First-principles data

a vacuum-separated Hf0.5Zr0.5O2 (101) slab containing 6 cation planes and constructed from the tetragonal structure (space group P42/nmc) (indexed on a 3.6 × 3.6 × 5.2 Å cell, Hf and Zr in alternate planes, with 2 H2O taken up on each face, doped with 1 Si for Hf per 45 Å² cell, dopants in the outermost cation layer at the face with the higher vacuum level before doping) was studied in LDA on r2SCAN+rVV10 geometries (remark: the same calculation in r2SCAN+rVV10 missed its lab check), where its segregation energy E_seg with respect to the middle of the film (negative values favor segregation) equals -0.342 eV per Si.